According to r2SCAN+U, with a whole hole, Co2 H2 Ni13 O32 Zn15 (Cm) (element: Co, hole: whole) has a Co K-edge first inflection point (r2SCAN+U) of 7722.6 eV, a position of the lowest-energy peak in the cobalt K-edge X-ray absorption spectrum from r²SCAN+U of 7734.4 eV, a σ_abs at the first Co K-edge peak (r2SCAN+U) of 0.0613 Mb and a photon energy of the strongest Co 1s X-ray absorption peak from r²SCAN+U of 7734.4 eV.